| formula | system | method | remark | E_B(Ga 2p) − ⟨E_B(Ga 2p, defect-free film)⟩ [eV] |
|---|---|---|---|---|
| amorphous InGaZnO4 of low density (5.53 g/cm³) | Ga atom (neighbours O at 1.86, 1.91, 2.02 and 2.05 Å; H at 1.72 Å; nearest metal Zn at 2.63 Å; 1.72 Å from the defect) at an O vacancy holding one H (charge +1; as H on metal; the missing O was bonded to 1 Ga and 3 Zn; nearest metals Ga at 1.9 Å, Zn at 2.1 Å, Zn at 2.7 Å, Zn at 3.3 Å and Zn at 3.4 Å) | HSE06 ΔSCF on r²SCAN geometries | not checked against measurements; a learned potential made the glass; without the cell's charged background, about 0.2 eV higher per unit of positive charge | 0.30 |